Simulation summary

A pair made of N at the O position and N at the O position in sapphire (Al2O3) (C1 geometry, q = 0) was studied in DFT-r2SCAN, where its N–N bond length at the defect equals 1.713 Å and its total spin magnetic moment equals 0 μB.
A surface N atom (bonded to N and Si; 0.6 Å above the adsorbate-free surface's top heavy atom) beside reacted O3 (split into O (on Si) and O2 (on N and Si)) on bare β-Si3N4(0001) (coverage 0.67 per nm²) was studied in r²SCAN+rVV10 (remark: the surface is metastable, as it has a lower form; other products may be lower), where its interatomic distance between bonded N atoms equals 1.27 Å and its d(N–Si) equals 1.86 Å.
An N atom (in N2; bonded to N, and to Mo of the surface) of reacted N2O (split into N2 (on Mo) and O (on Mo)) on 0.5 ML O(3-fold hollow)/Mo(110)-(2×1) (surface concentration Γ = 0.89 nm⁻²) was studied in r²SCAN+rVV10 (remark: other products may be lower), where its interatomic distance between bonded N atoms equals 1.11 Å, its interatomic distance of the N-Mo bond (adsorbate to substrate) equals 2.15 Å and its height z (z = 0 at the top heavy atom of the adsorbate-free surface) equals 1.0 Å.
N on O's site next to N on O's site in monoclinic ZrO2 (space group P21/c) (charge +3, at a 3-fold site of O, C1 symmetry) was studied in HSE06 at r²SCAN's lattice, where its N–N bond length at the defect equals 1.164 Å.
Within RPBE at r²SCAN's lattice, a pair made of N at the O position and N at the O position in baddeleyite-type HfO2 (net charge +4, oxygen site of coordination number 3, defect symmetry C1) is found to have a N–N bond length at the defect of 1.131 Å.
Within r²SCAN+rVV10, an N atom (bonded to N and C, and to Si of the surface) of intact adsorbed benzotriazole on dehydrated amorphous SiO2 with strained, exposed Si sites and 1.4 free OH/nm² (surface concentration Γ = 0.69 nm⁻²) (remark: one small patch, and a learned potential made the glass; the surface is metastable, as it has a lower form) is found to have an interatomic distance between bonded N atoms of 1.30 Å, a d(N–C) of 1.38 Å, an interatomic distance of the N-Si bond (adsorbate to substrate) of 1.89 Å and a height z (z = 0 at the top heavy atom of the adsorbate-free surface) of 0.2 Å.
Within RPBE at r²SCAN's lattice, N on O's site next to N on O's site in beta-Ga2O3 (space group C2/m) (charge 0, at a 3-fold site of O, C2h symmetry) is found to have a N–N bond length at the defect of 1.538 Å.
An N atom (in N2, which has no bond to the surface; bonded to N; one of 2 alike) of reacted N2O (split into N2 (with no bond to the surface) and O (on Si)) on Cl/Si(100)-(2×1) (1 ML, one Cl per dimer atom) (surface concentration Γ = 0.85 nm⁻²) was studied in r²SCAN+rVV10 (remark: other products may be lower), where its interatomic distance between bonded N atoms equals 1.09 Å and its height z (z = 0 at the top heavy atom of the adsorbate-free surface) equals 2.0 Å.